Task: estimate the r²SCAN result for Sc4Pd3 in R-3m.
Answer: nearest neighbours (Sc–Pd) 2.79 Å